First-principles data

Crystal & Space group & Case & Theory & Remark & Result \\
\hline
bismuth chromite & R32 & - & r2SCAN meta-GGA & - & harmonic average of the effective mass of holes over crystal directions 0.984 m_e; Hill-averaged shear modulus G$_H$ 44.63 GPa; modulus of elasticity (Hill average) 122.4 GPa; C11 246.8 GPa; C12 152.6 GPa; C13 127.8 GPa \\
CsH$_2$O$_3$PTe & Cm & - & r2SCAN meta-GGA & doubtful & harmonic average of the effective mass of holes over crystal directions 1.385 m_e \\
As$_2$Ga$_3$P & P3m1 & - & AM05 & - & harmonic average of the effective mass of holes over crystal directions 0.152 m_e \\
CdO$_2$Sn & P4mm & in the unit cell of SnZnO$_2$ & optB88-vdW & doubtful & harmonic average of the effective mass of holes over crystal directions 0.876 m_e \\
orthorhombic CrVO4 & Cmcm & -1.5% uniaxial strain along [001], other dimensions held & SCAN & doubtful & harmonic average of the effective mass of holes over crystal directions 2.049 m_e \\
AlAsClCu & R3m & under biaxial strain of +2.4% in the (0001) plane & DFT (PBEsol) & - & harmonic average of the effective mass of holes over crystal directions 0.366 m_e; strain energy 8.586 meV/atom; mean in-plane normal stress in the tension-positive convention 2.714 GPa \\
O$_6$Pb$_4$Pt & R-3c & - & r2SCAN meta-GGA & doubtful & harmonic average of the effective mass of holes over crystal directions 0.862 m_e \\
NaO$_6$ScTi$_2$ & I-42m & - & DFT (PBE) & - & harmonic average of the effective mass of holes over crystal directions 1.046 m_e \\
Al$_2$As$_2$InSb & Imm2 & - & r2SCAN meta-GGA & - & harmonic average of the effective mass of holes over crystal directions 0.178 m_e \\
Sn2GeSiO8 & C2 & - & DFT (PBE) & doubtful & harmonic average of the effective mass of holes over crystal directions 3.672 m_e \\
Al$_2$O$_6$SrTi & P4/mmm & in the unit cell of SrAl$_2$ZrO$_6$ & DFT (PBEsol) & - & harmonic average of the effective mass of holes over crystal directions 0.633 m_e \\
O$_{13}$Pb$_4$Sb$_2$Zr$_2$ & Imm2 & - & DFT (PBEsol) & - & harmonic average of the effective mass of holes over crystal directions 0.889 m_e \\